Computed values

formula	case	method	remark	result
AlN (aluminum nitride)	N$_{Al}$, charge +1, spin 1/2, about Cs symmetry, nucleus: N with 3 N at 1.44 to 1.45 Å, part of the defect and with the most spin	PBEsol on HSE06 geometries	-	isotropic hyperfine parameter A$_{iso}$ of ¹⁴N 78.0 MHz; axial part b of the ¹⁴N hyperfine interaction (A∥ = a$_{iso}$ + 2b) 28.2 MHz; C$_{Q}$(¹⁴N) -5.16 MHz; spin density integrated over the atom's Voronoi cell 0.450 electrons
lone Cl$_{2}$ molecule on substrate-free graphene with a C6 ring vacancy whose 6 perimeter carbon sites are occupied by oxygen	in its well within the opening	r²SCAN+rVV10	-	distance between the center of mass and the sheet midplane 0.01 angstrom; lateral COM distance from the defect centre 0.00 angstrom; acute angle between the molecule's axis and the sheet's normal 0 degrees; net molecular charge (Bader) 0.02 e; minimum molecule–sheet distance d(Cl_mol–O_sheet) 3.01 angstrom; Cl-Cl bond length in the molecule 1.977 Å
elementary step CH$_{3}$C* + O* → CH$_{2}$C* + OH* on Mo(321)	-	harmonic transition-state theory on r²SCAN+rVV10//rev-vdW-DF2	the same calculation in rev-vdW-DF2 missed its lab check on barriers	common logarithm of the rate constant of the forward reaction in s⁻¹ per site, at 200 °C and unit coverages 0.2; common logarithm of the rate constant of the forward reaction in s⁻¹ per site, at 300 °C and unit coverages 2.4; common logarithm of the rate constant of the forward reaction in s⁻¹ per site, at 400 °C and unit coverages 4.0; log10 k$_{b}$ (s⁻¹ per site, unit coverages) at 300 °C 3.5
vacuum-separated ZrO$_{2}$ (010) slab containing 6 cation planes and constructed from the antipolar orthorhombic structure (space group Pbca)	Miller indices referred to a 10.1 × 5.3 × 5.1 Å cell, under +3% biaxial strain, clean surfaces	r²SCAN+rVV10	not checked against measurements; it may have no barrier to the lower form; only metastable	γ$_{surf}$ (mean of both faces, relative to the equally strained crystal) 1.66 J m-2; E$_{rel}$ (ref. bulk m-phase, P21/c, at zero strain) 565.0 meV per cation; E − E$_{min}$ (E$_{min}$: lowest energy found for this film) 51 meV per cation; magnitude of the vacuum-level step across the film 0.00 eV
Al$_{0.67}$Sc$_{0.33}$N:Ca,O (layered hexagonal, planarity enforced, Ca = 2.08% of cations, O = 2.08% of anions)	zero pressure, one Al$_{31}$Sc$_{16}$CaN$_{47}$O SQS	GGA-PBEsol	not checked against measurements	energy referenced to the wurtzite polymorph 45.1 meV per formula unit
the gas-phase dissociative ionization e⁻ + Bi(OtBu)3 → Bi(OtBu)2 + OtBu⁺ (rearranged) + 2 e⁻	-	PBE0-D3(BJ)//ωB97X-D3(BJ)	not checked against measurements	thermochemical threshold at 0 K 8.61 eV
thermal TiSi$_{2}$ ALD (first pulse: TiBr$_{4}$, second pulse: SiH$_{3}$N(CH$_{3}$)$_{2}$, substrate: Si-terminated TiSi$_{2}$(111), Strukturbericht C54)	doses: 10 Pa for 2 s then 100 Pa for 10 s, with 5 s purges	a mean-field microkinetic model on rev-vdW-DF2 (worse than guessing on published processes)	this model missed its lab check; some by-products' volatility is assumed; saturation is unsure, as dense layers rebuild the surface; no growth of TiSi2, with solid C favoured; that may be false, as this functional puts deposition too far uphill	net Si atom uptake per ALD cycle at 400 °C 0.17 atoms/nm²; net Ti atom uptake per ALD cycle at 400 °C 0.085 atoms/nm²
the aqueous equilibrium [TaO(OH)4(H2O)]⁻ + C2H5NO2 ⇌ [TaO(C2H4NO2)(OH)3]⁻ + 2 H2O	ligand, in any protonation state: glycinate	r²SCAN-D4/SMD//B3LYP-D4 with no outer waters	not checked against measurements, and ωB97M-V/SMD's mean absolute error on binding constants is 8.1 log units	log K at 25 °C 5.3
the gas-phase dissociative ionization e⁻ + TiEtCl3 → TiEtCl2⁺ + Cl + 2 e⁻	-	r²SCAN-D4//ωB97X-D3(BJ)	not checked against measurements	thermochemical threshold at 0 K 11.85 eV
amorphous Ga-Zn mixed oxide with a molar Ga-to-Zn ratio of 1:2	O atom (bonded to 1 Ga and 3 Zn; to 1 Ga and 2 Zn without the defect; 3.31 Å from the defect) at an O vacancy holding two H (charge 0; as two H on metals; the missing O was bonded to 2 Ga and 1 Zn; nearest metals Ga at 1.8 Å, Zn at 2.0 Å, Zn at 2.5 Å, Zn at 2.6 Å and Zn at 3.5 Å)	r2SCAN meta-GGA	such values missed their lab check; a learned potential made the glass; includes a lasting rearrangement of the glass	¹⁷O quadrupole coupling C_Q (eQV_zz/h) 4.22 MHz; asymmetry parameter η of the electric field gradient tensor 0.38
Ti-doped tetragonal ZrO$_{2}$ (P42/nmc) with 12.5% of the cation sites substituted	coherent with the (001) plane of the polar phase at +2% biaxial strain, in its own most stable orientation, one SQS supercell (Zr$_{28}$Ti$_{4}$O$_{64}$)	HSE06 on r²SCAN+rVV10 geometries	not checked against measurements; the tetragonal cell is distorted, and is tetragonal only on average	computed bandgap energy (counting any defect levels) 5.06 eV
HCO adsorbed on Si-terminated IrSi(011) (axes b < a < c)	-	r²SCAN+rVV10//rev-vdW-DF2	the same calculation in rev-vdW-DF2 missed its lab check	E$_{form}$ (ref. CH$_{4}$(g), H$_{2}$O(g), H$_{2}$(g)) 1.01 eV
single F dopant replacing a host atom 1.5 Å under the W(100) surface	fluorine relaxes away from the ideal site	RPBE on rescaled rev-vdW-DF2 geometries	the same calculation in rev-vdW-DF2 missed its lab check on pure metals; metastable, as a structure with a displaced host atom lies over 1 eV lower	substitution energy ΔE$_{sub}$ (F source: HF gas minus 0.5 H$_{2}$, W sink: solid W) 4.78 eV; segregation energy E$_{seg}$ with respect to the same type of site at a depth of 4.6 Å (negative if this site is favoured) -0.58 eV
W(001)/o-Hf$_{0.5}$Zr$_{0.5}$O$_{2}$/W(001) capacitor with an excess of 6.0 O/nm²	W atom (bonded to 4 O at 1.95 to 2.09 Å and 3 W at 2.67 to 3.29 Å; bonded to the added O; in the electrode's outer plane that the polarization points away from) at interstitial O (in the electrode's outer plane that the polarization points away from) in a stack	LAK ΔSCF on r²SCAN geometries	atoms' shifts narrowly missed their lab check; one small model of the interface; the stack has a lower, rebuilt form	XPS binding-energy shift of W 4f from the same atom's defect-free value 0.85 eV
aqueous cleavage of the Si-O bond of Si(CH3)2-O in the ring Si(CH3)2O(SiH2O)2 (a cluster model of a low-k organosilicate) by water	pure water, 3 explicit water molecules added, direct reaction, no adduct formed	ωB97M-V/SMD//B3LYP-D4	this method missed its lab check; the change with temperature is unreliable	Δ‡G at 80 °C (greatest increase from the reactants or any preceding local minimum) 140.7 kJ mol⁻¹; log10 of the reaction rate per bond in 1/s from the Eyring equation for pure water at 80 °C -7.9; Δ‡G at 160 °C (greatest increase from the reactants or any preceding local minimum) 154.1 kJ mol⁻¹; log10 of the reaction rate per bond in 1/s from the Eyring equation for pure water at 160 °C -5.6
Sn(NMe2)4 adsorbed on α-cristobalite SiO2(101) with 2.4 OSiMe3 and 2.4 OH per nm²	coverage 0.61 per nm², reacted: split into SnC4H12N2 (unbound), C2H6N (on Si) and C3H9N (with CH3 from the surface, unbound), 2 Sn-N bonds opened	HSE06-D3//r²SCAN+rVV10	not checked against measurements; one of several forms of this termination; other products may be lower	reactive adsorption energy from the gas (negative if exothermic) -1.47 eV